Crystal	Case	Method	Remark	Result
gas-phase metathesis of InCl3 with SiH3N(CH3)2 to form In(N(CH3)2)Cl2 and SiH3Cl	-	ωB97X-D3(BJ)	-	length of the reacting In–Cl bond in the first reactant 2.28 angstrom; MBO(In–Cl) for the reacting bond in the first reactant 1.06; Hirshfeld charge of In in the first reactant 0.67 e; bond distance d(Si–N) (reactant 2, reacting bond) 1.72 angstrom; Mayer bond order (MBO) of the reactive Si–N bond in the second reactant 1.11; charge on the silicon centre in the second reactant by Hirshfeld partitioning 0.34 e
vapor-phase ligand metathesis of InCl3 with AlH3 giving InHCl2 and AlH2Cl	-	ωB97X-D3(BJ)	-	length of the reacting In–Cl bond in the first reactant 2.28 angstrom; MBO(In–Cl) for the reacting bond in the first reactant 1.06; Hirshfeld charge of In in the first reactant 0.67 e; bond distance d(Al–H) (reactant 2, reacting bond) 1.59 angstrom; Mayer bond order (MBO) of the reactive Al–H bond in the second reactant 0.95; charge on the aluminum centre in the second reactant by Hirshfeld partitioning 0.49 e
gaseous InCl(NMe2)2	-	PBE0-D3(BJ)	a structure keeps a stray imaginary mode	In-L bond length (L bound through Cl) 2.338 angstrom; In-L bond length (L bound through N) 1.996 angstrom; IAO atomic charge at the In centre 1.04 e; Bader charge of the central In atom 1.61 e
gaseous InCl2(NMe2)⁻	doublet, anion of: dichloro(dimethylamido)indium	ωB97X-D3(BJ)	-	central atom–ligand distance d(In–Cl) 2.455 angstrom; d(In–N) 2.100 angstrom; Cl–In–Cl angle 110 °; Cl–In–N angle 103 °